{"formula": "Cd2C3", "sg": "C2/m", "xc": "r2SCAN", "cell volume per atom [Å^3/atom]": 15}
{"formula": "ZrTiTa2Co2", "sg": "Cmmm", "case": "1 + 1 superlattice", "xc": "PBEsol", "density of electronic states g(E) within roughly 0.4 eV on either side of the Fermi level [states/eV per atom]": 1.094}
{"formula": "Ti2Sb", "sg": "P6_3/mmc, #194", "xc": "AM05", "remark": "doubtful: it includes the strain energy of another functional's geometry", "heat of formation [eV/atom]": -0.4}
{"formula": "CuCNSe", "sg": "P6_3mc, #186", "xc": "r2SCAN", "remark": "doubtful", "average electron effective mass [mₑ]": 0.54}
{"formula": "MnOF2", "sg": "P4/mmm, #123", "xc": "r2SCAN", "R at 589 nm [%]": 18.68, "refractive index n (λ = 589 nm)": 0.956, "imaginary refractive index (589 nm)": 0.936, "refractive index n (λ = 193 nm)": 1.006, "imaginary refractive index (193 nm)": 0.650}
{"formula": "BaAu2Al2", "sg": "P4/nmm, #129", "xc": "rSCAN", "R at 589 nm [%]": 65.09, "imaginary refractive index (589 nm)": 3.801, "refractive index n (λ = 193 nm)": 1.129, "imaginary refractive index (193 nm)": 1.744}
{"formula": "Zn4Ga2MgAl", "sg": "C2/m", "case": "2 + 2 superlattice", "xc": "MACE-MPA-0 (machine-learned potential)", "cell volume per atom [Å^3/atom]": 17}
{"formula": "Gd2SbO2", "sg": "I4/mmm, #139", "xc": "HSE06", "density of electronic states g(E) within roughly 0.4 eV on either side of the Fermi level [states/eV per atom]": 0.122, "near-EF spin polarization [%]": -0.99, "largest atomic spin magnetic moment [Bohr magnetons]": 6.930}
{"formula": "ZnCd5S2Te4", "sg": "P3m1, #156", "xc": "rVV10", "remark": "doubtful: the gap is so narrow that the bands may be crossed or inverted", "theoretical band gap [eV]": 0.0}
{"formula": "Ag2AlGaS4", "sg": "P3m1", "case": "1 + 1 superlattice", "xc": "HSE06", "theoretical band gap [eV]": 2.0}
{"formula": "YLuH2ClI3", "sg": "P3m1, #156", "case": "1 + 1 superlattice", "xc": "HSE06+D3", "crystal density [g/cm³]": 5.684, "average nearest-neighbor distance [Å]": 2.621, "a [Å]": 3.888, "unit-cell edge length c [Å]": 15.22, "average distance between Y and its 3 nearest neighbours [Å]": 2.245, "average distance between Lu and its 3 nearest neighbours [Å]": 2.245}
{"formula": "TaIr2", "sg": "Cmmm, #65", "xc": "PET-OMat-S (machine-learned potential)", "cell volume per atom [Å^3/atom]": 16}
{"formula": "Po2Bi2S", "case": "two-dimensional structure, two layers, parallel, Po over S", "xc": "MS0", "electron affinity χ [eV]": 4.4}
{"formula": "In2SeSH2", "sg": "P1, #1", "case": "1 + 1 superlattice", "xc": "HSE06+D3", "average electron effective mass [mₑ]": 0.29}
{"formula": "CoCuAuNi2", "sg": "Pmn2_1, #31", "case": "2 + 2 superlattice", "xc": "PBEsol", "density of electronic states g(E) within roughly 0.4 eV on either side of the Fermi level [states/eV per atom]": 1.149, "near-EF spin polarization [%]": -46.21, "largest atomic spin magnetic moment [Bohr magnetons]": 1.754}
{"formula": "TaIr5", "sg": "Cmmm, #65", "xc": "r2SCAN-L", "density of electronic states g(E) within roughly 0.4 eV on either side of the Fermi level [states/eV per atom]": 0.660}